DFT results

r2SCAN+rVV10 run on rhombohedral LaScTe₂ (space group R3m, #160) finished: worst-axis ρ_0λ = 50.7 ×10⁻¹⁶ Ω m²
r2SCAN run on Y2Zn4GaAl3 (space group P-4m2) finished: worst-axis ρ_0λ = 29.7 ×10⁻¹⁶ Ω m²
r2SCAN run on orthorhombic Hf₃NZr₆ (space group Cmc2₁, #36) finished: worst-axis ρ_0λ = 30.9 ×10⁻¹⁶ Ω m²
r2SCAN run on ZrRh4Si2 (space group Pnma) finished: worst-axis ρ_0λ = 69.4 ×10⁻¹⁶ Ω m²
r2SCAN run on orthorhombic GeNiTe (space group Pmn2₁, #31) finished: worst-axis ρ_0λ = 27.5 ×10⁻¹⁶ Ω m²
r2SCAN run on monoclinic In₅Pd₂Zr₄ (space group P2/m, #10) finished: worst-axis ρ_0λ = 46.7 ×10⁻¹⁶ Ω m²
r2SCAN run on monoclinic CoCrP₂ (space group P2₁/m, #11) finished: worst-axis ρ_0λ = 34.2 ×10⁻¹⁶ Ω m²
r2SCAN run on tetragonal BaGa₄Zn₃ (space group P4/mmm, #123) finished: worst-axis ρ_0λ = 38.0 ×10⁻¹⁶ Ω m²
r2SCAN run on monoclinic Mg₂PtSn₂ (space group C2/m, #12) finished: worst-axis ρ_0λ = 27.1 ×10⁻¹⁶ Ω m²
r2SCAN run on LaPdAgSi2 (space group I-4m2) finished: worst-axis ρ_0λ = 16.8 ×10⁻¹⁶ Ω m²
r2SCAN run on tetragonal AuMnPd₁₄ (space group P4/mmm, #123) finished: worst-axis ρ_0λ = 11.6 ×10⁻¹⁶ Ω m², spin polarisation of the current = 12 %
r2SCAN run on tetragonal GeRu₅Ta₄ (space group P4/mmm, #123) finished: worst-axis ρ_0λ = 28.2 ×10⁻¹⁶ Ω m²